DFT results

compound, symmetry, case, method, remark, result
Au5Sn4Bi, #156, -, DFT-PBEsol, -, mean density of states in a window of roughly ±0.2 eV centred on E_F 0.370 states/eV per atom
CoPtAs, #129, -, DFT-PBEsol, -, mean density of states in a window of roughly ±0.2 eV centred on E_F 0.273 states/eV per atom
CdZn5, #65, -, SCAN+rVV10, -, mean density of states in a window of roughly ±0.2 eV centred on E_F 0.292 states/eV per atom
Heusler InMnAu2, -, -, TM, -, mean density of states in a window of roughly ±0.2 eV centred on E_F 0.400 states/eV per atom; mean Fermi speed 8.385 10⁵ m/s; spin polarisation near the Fermi level -29.89 %; largest local magnetic moment (spin contribution) 3.920 μB
In2B2NAs3, #38, -, DFT (r2SCAN), -, mean density of states in a window of roughly ±0.2 eV centred on E_F 0.398 states/eV per atom
MoWCu2Rh2, #44, -, DFT-PBEsol, -, mean density of states in a window of roughly ±0.2 eV centred on E_F 1.028 states/eV per atom
Ag3In5, #8, -, hybrid DFT (HSE06), doubtful, mean density of states in a window of roughly ±0.2 eV centred on E_F 0.293 states/eV per atom
MnFe3PtNi, #25, under 7.5 GPa, DFT-PBEsol, doubtful, mean density of states in a window of roughly ±0.2 eV centred on E_F 0.974 states/eV per atom; spin polarisation near the Fermi level -11.14 %; largest local magnetic moment (spin contribution) 2.541 μB
CrMn3Ni2, Amm2, +2.4% biaxial strain in the (001) plane, WC, -, mean density of states in a window of roughly ±0.2 eV centred on E_F 1.427 states/eV per atom; E_strained − E_unstrained 16.66 meV/atom; half-trace of the in-plane stress tensor (compression negative) 9.912 GPa
Pt3SSe2Te3, #156, -, SCAN, -, mean density of states in a window of roughly ±0.2 eV centred on E_F 0.270 states/eV per atom
La4NiAg2Ga, #166, -, DFT-PBEsol, -, mean density of states in a window of roughly ±0.2 eV centred on E_F 0.855 states/eV per atom
In4Bi3Sb, I4mm, -, DFT (LDA), -, mean density of states in a window of roughly ±0.2 eV centred on E_F 0.250 states/eV per atom
hexagonal Ni3N, -, -, r2SCAN+rVV10, -, mean density of states in a window of roughly ±0.2 eV centred on E_F 0.570 states/eV per atom
V3Cr4Si, Pmmm, -, DFT (LDA), -, mean density of states in a window of roughly ±0.2 eV centred on E_F 1.011 states/eV per atom
MnCo2Pb, Fm-3m, "+1.5% uniaxial strain along [001], other dimensions held", DFT (LDA), -, mean density of states in a window of roughly ±0.2 eV centred on E_F 0.386 states/eV per atom; mean Fermi speed 4.994 10⁵ m/s; spin polarisation near the Fermi level 62.36 %; largest local magnetic moment (spin contribution) 3.082 μB
Cu8Co, I4/mmm, -, GAM, -, mean density of states in a window of roughly ±0.2 eV centred on E_F 0.634 states/eV per atom; spin polarisation near the Fermi level -45.35 %; largest local magnetic moment (spin contribution) 1.817 μB
ErAgTe2, P-421m, at 1 GPa, mBEEF, -, mean density of states in a window of roughly ±0.2 eV centred on E_F 1.209 states/eV per atom; spin polarisation near the Fermi level -91.84 %; largest local magnetic moment (spin contribution) 2.644 μB
Lu, P63/mmc, -0.75% uniaxial strain along [11-20], vdW-DF2, -, "mean density of states in a window of roughly ±0.2 eV centred on E_F 1.797 states/eV per atom; mean Fermi speed 2.804 10⁵ m/s; E_strained − E_unstrained 0.458 meV/atom; σ (uniaxial, tension positive) -0.571 GPa"
Ga3BN3P, #8, -, mBEEF, -, mean density of states in a window of roughly ±0.2 eV centred on E_F 0.014 states/eV per atom
PtZn2Ge, #194, -, DFT-PBEsol, -, mean density of states in a window of roughly ±0.2 eV centred on E_F 0.171 states/eV per atom
ZrPt3Ge2Si2, Pm, on the lattice of ZrNi3Ge2Si2, HSE03+SOC, -, mean density of states in a window of roughly ±0.2 eV centred on E_F 0.320 states/eV per atom
CdAg3, #194, -, hybrid DFT (HSE06), -, mean density of states in a window of roughly ±0.2 eV centred on E_F 0.195 states/eV per atom
Ti4Si3O, #65, -, HSE12s, -, mean density of states in a window of roughly ±0.2 eV centred on E_F 0.316 states/eV per atom
HfAuZn4, #191, "under uniaxial strain of -2.4% in the [0001] direction, other dimensions fixed", OFR2, -, mean density of states in a window of roughly ±0.2 eV centred on E_F 0.338 states/eV per atom